First-principles data

SnPbCs2GeTe4 (space group Cm, no. 8)
functional: GGA-PBEsol
calculated band gap: 0.78 eV

AgPt4, slab model of the (101) surface, ~10 Å slab cut parallel to {531} of the cubic parent structure, with Rh occupying the outermost Pt sites
functional: HSE
calculated band gap: 0.00 eV

GaNaK2As2, slab model of the (010) surface, ~7 Å thick, outermost K replaced by Rb
functional: GGA-PBEsol
calculated band gap: 0.66 eV

ordered MoS1.5Te0.5 (space group P2/m, no. 10), 2D sheet, 2L
functional: LDA
calculated band gap: 0.80 eV

BeHgS2 (space group Pmn21)
functional: LDA
calculated band gap: 0.90 eV

Ni2SrGe2(101) surface (space group I4/mmm, no. 139), slab thickness = 11.5 Å
functional: r²SCAN
calculated band gap: 0.00 eV
experiment: bulk Ni2SrGe2 (ThCr2Si2 type, I4/mmm): band gap 0 eV (a metal, no gap)

TlCaI3 (space group P2_1/m, no. 11), 2D sheet, 2L
functional: HSE
calculated band gap: 4.00 eV

MoLi3O3F3 (space group R3, no. 146)
functional: r²SCAN
calculated band gap: 4.43 eV